Relaxed structures from a DFT study of W on Hf's site near the interface of monoclinic HfO2(001) on amorphous SiO2

They can include metastable forms and reference structures, such as a clean host or a free molecule. Learned potentials proposed many of the starting structures, and made any amorphous part.

A periodic cell (Hf49O178Si39W, net moment 2 μB), relaxed in r2SCAN:
267
Lattice="11.4649 0 0 0.1224 11.5557 0 0 0 26.6217" pbc="T T T"
O 10.509 1.825 0.111
O 0.529 4.08 0.061
O 2.881 8.615 0.114
O 7.91 8.779 0.098
O 3.45 11.304 0.093
O 1.168 6.747 0.194
O 6.184 4.194 0.3
O 2.784 2.283 0.509
O 9.662 5.304 0.514
O 0.585 9.328 0.526
O 7.46 0.226 0.643
Hf 5.68 11.395 0.722
O 5.167 7.08 0.993
Hf 9.966 9.012 0.987
W 3.267 6.773 1.073
Hf 0.795 2.233 1.23
Hf 7.79 4.476 1.246
Hf 9.131 0.776 1.406
Hf 4.752 3.216 1.385
Hf 0.117 5.57 1.579
Hf 6.743 7.93 1.646
Hf 2.414 10.1 1.565
O 1.2 0.316 1.781
O 8.322 2.669 1.806
O 3.611 4.859 1.77
O 5.882 9.725 1.91
O 10.635 7.355 1.996
O 5.492 1.447 2.376
O 7.742 6.162 2.434
O 10.139 10.68 2.401
O 0.92 3.791 2.547
O 3.285 8.379 2.608
O 10.829 1.753 2.745
O 1.766 6.314 2.718
O 8.592 8.667 2.711
O 6.316 4.013 2.823
O 3.882 10.971 2.769
O 3.561 2.845 3.24
O 10.334 5.122 3.222
O 8.164 0.559 3.297
O 1.253 9.748 3.286
O 5.954 7.602 3.553
Hf 0.219 0.008 3.662
Hf 7.152 2.287 3.693
Hf 2.66 4.612 3.676
Hf 9.486 6.987 3.702
Hf 4.862 9.346 3.757
Hf 3.99 1.047 4.035
Hf 1.788 7.949 4.144
Hf 8.671 10.294 4.094
Hf 10.873 3.355 4.16
Hf 6.327 5.688 4.173
O 1.948 0.787 4.409
O 8.867 3.045 4.502
O 4.339 5.387 4.485
O 11.236 7.557 4.547
O 6.665 10.057 4.464
O 5.879 1.313 5.046
O 10.556 10.55 5.048
O 1.325 3.633 5.099
O 8.231 5.929 5.106
O 3.665 8.245 5.175
O 11.158 1.471 5.34
O 6.611 3.777 5.389
O 2.064 6.083 5.381
O 8.957 8.386 5.367
O 4.381 10.724 5.351
O 3.608 2.037 5.914
O 1.373 8.973 5.924
O 8.293 11.291 5.939
O 10.508 4.385 5.959
O 5.966 6.567 6.074
Hf 1.604 1.738 6.286
Hf 8.488 4.054 6.347
Hf 10.857 8.619 6.338
Hf 6.292 10.963 6.305
Hf 3.934 6.356 6.377
Hf 9.914 0.415 6.712
Hf 5.328 2.749 6.722
Hf 0.787 5.062 6.778
Hf 7.707 7.343 6.787
Hf 3.123 9.654 6.752
O 2.146 11.444 7.041
O 8.978 2.236 7.13
O 4.366 4.527 7.138
O 6.716 9.116 7.096
O 11.324 6.855 7.224
O 10.891 10.272 7.644
O 6.221 1.048 7.666
O 1.663 3.353 7.711
O 8.586 5.651 7.767
O 4.015 7.951 7.776
O 4.79 10.519 7.937
O 0.11 1.29 7.951
O 7.025 3.627 7.999
O 2.45 5.92 8.029
O 9.359 8.193 8.028
O 8.841 0.083 8.526
O 2.017 9.299 8.51
O 4.29 2.432 8.551
O 11.165 4.707 8.619
O 6.684 7.036 8.693
Hf 7.921 1.872 8.908
Hf 5.676 8.804 8.947
Hf 1.096 11.113 8.879
Hf 3.328 4.208 8.974
Hf 10.239 6.513 9.065
Hf 4.712 0.596 9.291
Hf 0.169 2.894 9.373
Hf 7.11 5.204 9.438
Hf 9.39 9.829 9.357
Hf 2.503 7.554 9.456
O 2.714 0.25 9.671
O 7.4 9.541 9.722
O 9.645 2.439 9.872
O 5.102 4.893 9.86
O 0.536 7.105 9.915
O 11.269 10.124 10.205
O 6.6 0.837 10.257
O 2.032 3.172 10.305
O 8.974 5.379 10.403
O 4.44 7.73 10.399
O 0.467 0.99 10.546
O 7.34 3.291 10.541
O 5.143 10.229 10.516
O 2.834 5.601 10.632
O 9.694 7.919 10.725
O 4.325 1.609 11.082
O 2.119 8.842 11.108
O 8.975 10.954 11.138
O 11.26 3.868 11.262
Hf 2.319 1.205 11.534
O 6.722 6.11 11.527
Hf 9.222 3.625 11.596
Hf 4.716 5.918 11.631
Hf 7.066 10.46 11.604
Hf 0.12 8.255 11.706
Hf 6.139 2.192 11.8
Hf 10.757 11.536 11.831
Hf 3.861 9.465 11.905
Hf 1.562 4.588 12.033
Hf 8.418 7.027 12.379
O 7.531 8.756 12.369
O 3.031 11.141 12.362
O 5.011 3.847 12.49
O 1.467 6.878 12.565
O 11.006 9.835 12.711
O 9.645 1.655 12.801
O 7.216 0.665 12.884
O 2.542 2.885 12.851
O 4.011 7.717 13.014
O 0.7 0.659 13.146
O 7.613 3.072 13.057
O 9.361 4.936 13.098
O 5.466 10.501 13.089
O 10.489 7.074 13.171
O 3.292 5.394 13.27
Si 4.001 3.093 13.548
O 4.776 1.586 13.622
Si 2.716 6.885 13.591
Si 8.255 1.703 13.653
O 0.487 4.783 13.662
Si 10.599 5.588 13.94
Si 5.032 0.034 14.249
O 1.597 9.82 14.263
O 8.07 6.934 14.361
Si 0.834 11.29 14.463
O 3.892 3.53 15.055
O 2.285 7.396 15.07
O 3.933 11 15.09
O 10.787 11.038 15.052
O 8.205 1.671 15.278
O 6.14 0.235 15.396
O 10.416 5.406 15.541
Si 1.587 8.789 15.531
O 8.93 9.14 15.539
O 1.532 0.412 15.709
Si 8.212 7.681 15.765
O 11.495 8.637 15.92
Si 10.332 9.784 15.989
Si 6.891 1.379 16.238
Si 2.899 11.105 16.31
O 5.996 2.732 16.432
O 6.754 7.853 16.422
Si 4.605 3.581 16.49
O 2.411 9.589 16.691
O 4.787 5.154 16.798
O 9.03 6.929 16.978
Si 10.253 5.882 17.075
O 3.52 2.962 17.504
O 10.229 10.325 17.493
O 3.418 0.307 17.572
O 0.144 6.606 17.584
O 4.553 7.713 17.648
O 7.208 0.78 17.706
Si 6.062 8.322 17.788
Si 4.186 6.152 17.93
O 6.304 9.909 17.865
O 2.604 5.982 18.096
O 10.01 4.707 18.209
Si 3.07 1.683 18.365
O 1.492 1.696 18.68
Si 7.026 11.081 18.717
Si 1.203 6.382 18.774
Si 10.061 10.579 19.065
O 6.612 7.714 19.206
O 4.929 5.686 19.288
O 10.73 0.374 19.45
O 8.463 10.674 19.371
O 1.371 7.728 19.635
O 3.966 1.737 19.69
Si 10.703 4.394 19.675
O 0.647 5.197 19.724
Si 0.376 1.474 19.838
O 10.761 9.376 19.904
O 5.944 11.39 19.875
O 11.012 2.844 19.967
Si 6.103 6.452 20.082
O 7.351 5.472 20.325
Si 0.745 8.93 20.49
O 1.822 10.152 20.451
Si 4.817 0.802 20.685
O 9.777 4.868 20.917
O 1.179 1.028 21.197
O 5.835 1.744 21.497
Si 8.314 5.035 21.547
O 5.444 6.827 21.527
O 3.677 0.014 21.566
Si 2.193 11.265 21.586
O 5.17 4.201 22.031
O 0.566 8.492 22.046
O 7.723 3.628 22.154
Si 6.229 3.019 22.384
Si 5.027 5.708 22.625
O 8.312 6.223 22.677
O 1.703 10.637 23.022
O 3.574 5.895 23.253
Si 0.746 9.35 23.404
O 6.075 2.454 23.904
O 6.048 5.792 23.875
O 10.765 9.806 23.944
Si 7.412 6.615 23.983
O 7.081 8.169 24.243
O 10.12 0.693 24.34
O 11.243 2.975 24.421
O 1.744 4.651 24.404
O 8.268 10.399 24.505
O 3.554 1.407 24.599
O 1.349 8.436 24.597
Si 3.245 5.157 24.669
O 10.74 5.503 24.752
Si 9.797 10.754 24.805
Si 4.835 2.401 24.917
O 4.176 3.863 24.962
Si 0.345 4.346 25.07
Si 11.098 1.597 25.209
O 8.174 6.053 25.302
Si 7.253 9.404 25.299
O 1.133 1.046 25.656
O 5.931 10.194 25.738
Si 9.714 6.227 25.766
O 3.458 6.118 25.896
Si 2.764 1.075 25.979
O 10.175 7.735 25.997
Si 1.367 8.247 26.195
O 5.249 1.822 26.39
O 9.962 10.748 26.423

A periodic cell (Hf49O178Si39W, charge -2, net moment 2 μB), relaxed in r2SCAN:
267
Lattice="11.4649 0 0 0.1224 11.5557 0 0 0 26.6217" pbc="T T T"
O 0.532 4.088 0.048
O 2.908 8.707 0.048
O 10.495 1.826 0.109
O 7.939 8.837 0.105
O 3.453 11.335 0.104
O 1.209 6.766 0.233
O 6.168 4.178 0.291
O 2.76 2.309 0.486
O 9.635 5.299 0.518
O 0.591 9.322 0.523
O 7.452 0.25 0.635
Hf 5.666 11.415 0.727
O 5.408 7.037 0.819
W 3.449 6.826 0.88
Hf 9.983 9.022 0.993
Hf 0.781 2.241 1.233
Hf 7.758 4.504 1.257
Hf 9.114 0.799 1.422
Hf 4.716 3.249 1.391
Hf 0.145 5.595 1.598
Hf 2.408 10.096 1.572
Hf 6.79 7.965 1.661
O 1.193 0.328 1.781
O 8.304 2.694 1.813
O 3.59 4.896 1.762
O 5.845 9.737 1.894
O 10.615 7.356 1.993
O 5.475 1.458 2.37
O 10.127 10.704 2.394
O 0.902 3.767 2.543
O 7.752 6.176 2.472
O 3.247 8.375 2.606
O 10.804 1.756 2.748
O 8.623 8.687 2.735
O 6.29 4.036 2.824
O 3.859 10.984 2.778
O 1.539 6.246 2.946
O 3.533 2.852 3.226
O 10.3 5.118 3.223
O 8.143 0.573 3.302
O 1.226 9.755 3.284
O 5.908 7.604 3.53
Hf 0.206 0.016 3.666
Hf 7.134 2.309 3.696
Hf 2.642 4.649 3.675
Hf 9.482 6.984 3.716
Hf 4.828 9.347 3.75
Hf 3.972 1.066 4.033
Hf 1.768 7.94 4.147
Hf 8.657 10.306 4.11
Hf 10.861 3.374 4.16
Hf 6.311 5.711 4.178
O 1.932 0.8 4.413
O 8.852 3.051 4.508
O 4.324 5.404 4.497
O 6.646 10.061 4.46
O 11.204 7.593 4.571
O 5.865 1.325 5.043
O 1.311 3.656 5.102
O 8.219 5.942 5.124
O 10.54 10.57 5.055
O 3.654 8.257 5.184
O 11.146 1.485 5.349
O 6.597 3.788 5.383
O 8.933 8.407 5.388
O 4.363 10.734 5.352
O 2.072 6.109 5.457
O 3.595 2.052 5.912
O 1.357 8.99 5.935
O 10.496 4.394 5.971
O 8.275 11.296 5.955
O 5.96 6.592 6.07
Hf 1.59 1.756 6.29
Hf 6.271 10.973 6.306
Hf 8.473 4.055 6.356
Hf 3.928 6.368 6.399
Hf 10.842 8.635 6.352
Hf 9.894 0.442 6.728
Hf 5.322 2.76 6.728
Hf 0.777 5.081 6.788
Hf 7.697 7.357 6.8
Hf 3.106 9.664 6.755
O 2.134 11.459 7.046
O 8.949 2.238 7.131
O 4.356 4.536 7.14
O 6.705 9.134 7.101
O 11.311 6.872 7.235
O 6.207 1.056 7.668
O 1.653 3.368 7.715
O 10.878 10.291 7.659
O 8.581 5.659 7.78
O 4.003 7.968 7.786
O 4.776 10.528 7.942
O 0.103 1.306 7.959
O 7.005 3.638 7.986
O 9.35 8.206 8.045
O 2.448 5.931 8.062
O 4.276 2.443 8.55
O 2.005 9.31 8.523
O 8.848 0.109 8.561
O 11.179 4.74 8.639
O 6.667 7.061 8.687
Hf 1.084 11.127 8.884
Hf 7.896 1.887 8.957
Hf 3.325 4.221 8.986
Hf 5.667 8.819 8.952
Hf 10.228 6.523 9.084
Hf 4.714 0.612 9.297
Hf 0.173 2.917 9.38
Hf 7.116 5.219 9.435
Hf 9.391 9.843 9.368
Hf 2.496 7.562 9.465
O 2.708 0.246 9.675
O 7.403 9.544 9.727
O 9.644 2.546 9.79
O 5.072 4.952 9.837
O 0.528 7.122 9.93
O 11.274 10.128 10.223
O 6.588 0.789 10.253
O 2.05 3.167 10.313
O 8.963 5.436 10.438
O 4.422 7.742 10.408
O 7.233 3.407 10.514
O 5.143 10.222 10.53
O 0.455 0.998 10.558
O 2.806 5.603 10.66
O 9.698 7.94 10.741
O 4.342 1.6 11.086
O 2.112 8.84 11.131
O 8.987 10.94 11.163
O 11.265 3.834 11.279
Hf 2.341 1.2 11.523
O 6.699 6.127 11.528
Hf 9.159 3.535 11.579
Hf 4.709 5.902 11.633
Hf 7.075 10.438 11.619
Hf 0.122 8.248 11.722
Hf 6.217 2.171 11.801
Hf 3.864 9.453 11.91
Hf 10.765 11.53 11.854
Hf 1.549 4.561 12.04
Hf 8.434 6.982 12.332
O 7.545 8.727 12.364
O 3.042 11.136 12.37
O 5.035 3.851 12.486
O 1.458 6.884 12.604
O 11.029 9.832 12.743
O 7.246 0.598 12.948
O 9.679 1.626 12.869
O 2.561 2.867 12.853
O 4.01 7.71 13.031
O 7.591 3.047 13.15
O 9.335 4.901 13.083
O 5.474 10.465 13.113
O 0.72 0.653 13.165
O 10.485 7.041 13.17
O 3.288 5.382 13.292
Si 4.033 3.069 13.519
O 4.809 1.567 13.616
Si 2.721 6.873 13.604
Si 8.268 1.668 13.68
O 0.48 4.759 13.677
Si 10.571 5.54 13.917
Si 5.056 0.025 14.245
O 8.083 6.903 14.345
O 1.617 9.816 14.29
Si 0.85 11.284 14.474
O 3.907 3.478 15.041
O 2.309 7.389 15.097
O 3.945 11.008 15.094
O 10.81 11.032 15.083
O 8.228 1.633 15.317
O 6.131 0.225 15.433
O 10.391 5.355 15.534
Si 1.614 8.783 15.55
O 8.96 9.118 15.521
O 1.542 0.406 15.732
Si 8.238 7.657 15.732
O 11.525 8.636 15.961
Si 10.349 9.769 15.994
Si 6.902 1.368 16.251
Si 2.919 11.105 16.314
O 6.781 7.843 16.399
O 6.018 2.732 16.45
Si 4.619 3.568 16.466
O 4.776 5.153 16.743
O 2.443 9.587 16.709
O 9.055 6.922 16.968
Si 10.26 5.853 17.055
O 3.547 2.967 17.512
O 10.201 10.3 17.503
O 3.436 0.307 17.583
O 0.175 6.55 17.55
O 7.204 0.779 17.732
O 4.59 7.7 17.653
Si 6.107 8.299 17.772
Si 4.218 6.135 17.906
O 6.345 9.885 17.875
O 2.64 5.983 18.125
O 10.011 4.704 18.225
Si 3.098 1.687 18.369
O 1.52 1.71 18.692
Si 7.036 11.071 18.729
Si 1.217 6.368 18.76
Si 10.064 10.581 19.069
O 5.003 5.629 19.226
O 6.677 7.669 19.172
O 10.752 0.374 19.425
O 8.472 10.689 19.402
O 1.348 7.727 19.609
O 3.993 1.736 19.699
Si 10.715 4.392 19.684
O 0.663 5.189 19.72
Si 0.393 1.472 19.835
O 10.762 9.386 19.92
O 5.934 11.354 19.877
O 11.023 2.839 19.97
Si 6.157 6.406 20.04
O 7.398 5.427 20.314
O 1.832 10.139 20.447
Si 0.747 8.922 20.49
Si 4.832 0.786 20.693
O 9.81 4.866 20.943
O 1.184 1.012 21.196
O 5.876 1.703 21.501
O 5.464 6.801 21.459
O 3.681 0.006 21.566
Si 8.337 5.015 21.565
Si 2.198 11.249 21.59
O 5.248 4.175 21.963
O 0.576 8.475 22.04
O 7.772 3.591 22.164
Si 6.268 2.989 22.382
Si 5.031 5.677 22.551
O 8.288 6.212 22.677
O 1.707 10.614 23.017
O 3.528 5.78 23.057
Si 0.739 9.332 23.409
O 6.004 5.821 23.832
O 6.072 2.449 23.9
O 10.754 9.81 23.909
Si 7.383 6.617 23.991
O 10.118 0.691 24.325
O 1.701 4.624 24.328
O 7.083 8.175 24.255
O 11.205 2.977 24.424
Si 3.207 5.152 24.539
O 8.268 10.402 24.489
O 3.54 1.406 24.584
O 1.319 8.414 24.596
O 10.722 5.507 24.754
Si 9.796 10.753 24.798
Si 4.814 2.412 24.906
O 4.148 3.869 24.883
Si 0.329 4.347 25.065
Si 11.086 1.596 25.211
O 8.154 6.033 25.288
Si 7.256 9.42 25.312
O 1.124 1.042 25.634
O 3.46 6.228 25.63
O 5.935 10.222 25.726
Si 9.692 6.22 25.778
Si 2.755 1.088 25.976
O 10.148 7.729 26
Si 1.403 8.246 26.203
O 5.218 1.841 26.377
O 9.978 10.75 26.407

A periodic cell (Hf49O178Si39W, charge +2), relaxed in r2SCAN:
267
Lattice="11.4649 0 0 0.1224 11.5557 0 0 0 26.6217" pbc="T T T"
O 10.522 1.809 0.092
O 0.541 4.059 0.062
O 3.068 8.615 0.101
O 8.059 8.739 0.065
O 3.493 11.327 0.085
O 6.159 4.298 0.33
O 1.306 6.697 0.29
O 2.811 2.314 0.514
O 9.645 5.314 0.469
O 0.602 9.236 0.533
O 7.47 0.232 0.623
O 5.345 7.16 0.691
Hf 5.688 11.407 0.708
W 3.576 6.97 0.751
Hf 9.982 9.093 1.094
Hf 0.796 2.19 1.23
Hf 7.79 4.493 1.266
Hf 9.125 0.803 1.413
Hf 4.732 3.245 1.38
Hf 2.402 10.048 1.5
Hf 0.109 5.519 1.637
O 1.2 0.262 1.742
O 3.559 5.259 1.674
Hf 6.879 8.017 1.71
O 8.308 2.674 1.797
O 5.913 9.73 1.904
O 10.564 7.335 1.963
O 5.431 1.47 2.331
O 7.727 6.181 2.425
O 10.136 10.667 2.409
O 3.244 8.135 2.474
O 0.897 3.733 2.551
O 10.823 1.701 2.736
O 8.577 8.683 2.738
O 6.289 4.01 2.818
O 3.857 10.9 2.751
O 1.464 6.204 2.973
O 3.548 2.95 3.145
O 10.243 5.069 3.191
O 1.29 9.709 3.248
O 8.131 0.548 3.275
O 5.868 7.565 3.429
Hf 7.143 2.292 3.71
Hf 9.479 6.951 3.738
Hf 0.364 11.539 3.671
Hf 2.566 4.66 3.757
Hf 4.844 9.349 3.767
Hf 3.962 1.084 3.995
Hf 10.847 3.326 4.18
Hf 6.289 5.679 4.191
Hf 1.739 7.904 4.152
Hf 8.647 10.318 4.16
O 1.945 0.818 4.36
O 8.85 3.008 4.513
O 4.303 5.384 4.476
O 6.633 10.001 4.475
O 11.189 7.562 4.563
O 5.85 1.316 5.003
O 10.548 10.566 5.042
O 1.304 3.657 5.104
O 8.207 5.928 5.097
O 3.635 8.269 5.119
O 11.17 1.474 5.337
O 4.362 10.752 5.327
O 6.6 3.786 5.382
O 8.933 8.396 5.374
O 2.072 6.093 5.454
O 3.59 2.085 5.84
O 10.489 4.393 5.942
O 1.343 8.966 5.913
O 8.262 11.314 5.931
O 5.945 6.614 6.025
Hf 1.598 1.748 6.305
Hf 6.247 10.964 6.326
Hf 8.471 4.056 6.373
Hf 3.924 6.357 6.412
Hf 10.832 8.62 6.373
Hf 9.904 0.428 6.74
Hf 5.307 2.757 6.728
Hf 3.09 9.659 6.745
Hf 0.759 5.067 6.825
Hf 7.687 7.354 6.812
O 2.134 11.455 7.018
O 8.975 2.245 7.137
O 4.378 4.544 7.15
O 6.707 9.133 7.103
O 11.313 6.862 7.241
O 6.197 1.051 7.646
O 10.873 10.276 7.643
O 1.646 3.345 7.707
O 8.567 5.653 7.763
O 3.995 7.962 7.75
O 4.765 10.521 7.924
O 0.094 1.285 7.951
O 7.008 3.621 7.997
O 9.34 8.193 8.033
O 2.443 5.908 8.059
O 8.817 0.083 8.518
O 4.249 2.421 8.514
O 2 9.302 8.498
O 11.145 4.705 8.623
O 6.649 7.031 8.674
Hf 7.905 1.876 8.927
Hf 1.081 11.114 8.896
Hf 3.32 4.21 9.005
Hf 5.654 8.81 8.961
Hf 10.219 6.519 9.097
Hf 4.688 0.601 9.302
Hf 0.151 2.891 9.396
Hf 9.371 9.83 9.381
Hf 7.089 5.207 9.463
Hf 2.484 7.559 9.479
O 2.696 0.255 9.665
O 7.381 9.533 9.727
O 9.63 2.434 9.872
O 5.088 4.875 9.874
O 0.524 7.092 9.932
O 11.258 10.134 10.206
O 6.582 0.844 10.251
O 2.02 3.178 10.306
O 8.964 5.378 10.401
O 4.427 7.735 10.386
O 7.329 3.293 10.546
O 5.125 10.237 10.514
O 0.454 0.995 10.553
O 2.831 5.606 10.655
O 9.685 7.928 10.721
O 4.307 1.63 11.067
O 2.108 8.838 11.112
O 8.963 10.956 11.138
O 11.248 3.861 11.266
Hf 2.304 1.211 11.55
O 6.71 6.109 11.512
Hf 9.21 3.616 11.615
Hf 7.053 10.46 11.617
Hf 4.702 5.908 11.662
Hf 0.111 8.246 11.732
Hf 6.123 2.193 11.814
Hf 3.858 9.463 11.917
Hf 10.748 11.537 11.851
Hf 1.55 4.59 12.058
O 3.024 11.14 12.346
Hf 8.403 7.026 12.396
O 7.517 8.757 12.371
O 5.002 3.853 12.508
O 1.464 6.877 12.591
O 10.991 9.829 12.714
O 9.634 1.658 12.8
O 7.209 0.665 12.883
O 2.536 2.886 12.858
O 4.015 7.69 12.997
O 7.602 3.068 13.061
O 9.346 4.935 13.098
O 5.455 10.504 13.091
O 0.7 0.656 13.151
O 10.477 7.067 13.165
O 3.28 5.381 13.297
O 4.774 1.586 13.61
Si 3.991 3.095 13.57
Si 2.719 6.88 13.612
Si 8.247 1.7 13.664
O 0.465 4.775 13.666
Si 10.58 5.585 13.95
Si 5.034 0.038 14.259
O 1.606 9.829 14.267
O 8.07 6.924 14.36
Si 0.843 11.298 14.482
O 3.875 3.497 15.084
O 2.317 7.412 15.085
O 3.929 11.014 15.091
O 10.797 11.033 15.06
O 8.208 1.668 15.283
O 6.146 0.238 15.398
O 10.405 5.406 15.545
Si 1.607 8.803 15.543
O 8.955 9.12 15.533
O 1.54 0.428 15.72
Si 8.217 7.675 15.767
O 11.516 8.629 15.922
Si 10.35 9.772 15.995
Si 6.896 1.377 16.252
Si 2.909 11.125 16.325
O 6.003 2.731 16.438
O 6.748 7.882 16.383
Si 4.613 3.58 16.509
O 2.421 9.609 16.703
O 4.801 5.159 16.78
O 9.007 6.904 16.986
Si 10.241 5.867 17.084
O 10.245 10.302 17.502
O 3.445 0.326 17.579
O 3.549 2.98 17.557
O 0.124 6.601 17.597
O 4.564 7.72 17.643
O 7.215 0.776 17.717
Si 6.074 8.328 17.763
Si 4.193 6.158 17.908
O 6.307 9.913 17.875
O 2.61 5.992 18.057
O 10.023 4.671 18.204
Si 3.101 1.688 18.399
O 1.526 1.681 18.727
Si 7.044 11.074 18.727
Si 1.212 6.358 18.757
O 6.668 7.685 19.148
Si 10.077 10.555 19.073
O 4.932 5.689 19.273
O 8.48 10.661 19.378
O 10.761 0.339 19.465
O 3.997 1.721 19.729
Si 10.738 4.355 19.656
O 0.69 5.142 19.689
O 1.376 7.684 19.653
Si 0.397 1.441 19.866
O 10.769 9.348 19.919
O 5.976 11.377 19.904
O 11.025 2.809 19.994
Si 6.151 6.43 20.016
O 7.375 5.418 20.269
Si 0.75 8.889 20.494
O 1.838 10.102 20.482
Si 4.837 0.77 20.713
O 9.824 4.868 20.899
O 1.185 0.977 21.237
Si 8.349 5.014 21.488
O 5.536 6.83 21.484
O 5.845 1.7 21.566
Si 2.213 11.219 21.605
O 3.817 11.532 21.592
O 5.247 4.194 22.024
O 7.782 3.61 22.136
O 0.568 8.443 22.059
Si 6.291 3 22.376
Si 5.105 5.713 22.56
O 8.324 6.227 22.605
O 3.611 5.857 23.13
O 1.739 10.569 23.058
Si 0.779 9.287 23.412
O 6.138 2.512 23.933
O 6.071 5.858 23.865
Si 7.449 6.677 23.893
O 10.802 9.737 24.003
O 7.117 8.228 24.183
O 10.193 0.658 24.319
O 11.306 2.942 24.4
O 1.776 4.666 24.403
Si 3.283 5.141 24.53
O 8.308 10.434 24.521
O 3.605 1.456 24.609
O 1.329 8.322 24.627
O 10.797 5.462 24.714
Si 9.847 10.743 24.807
Si 4.888 2.444 24.921
O 4.213 3.913 24.996
Si 0.39 4.298 25.068
Si 11.142 1.575 25.199
O 8.275 6.222 25.223
Si 7.315 9.406 25.284
O 1.177 1.052 25.675
O 3.513 6.22 25.711
Si 9.785 6.185 25.719
O 5.987 10.142 25.785
Si 2.806 1.103 25.978
O 10.526 7.658 25.971
Si 0.757 7.995 26.098
O 5.287 1.886 26.411
O 10.01 10.73 26.431
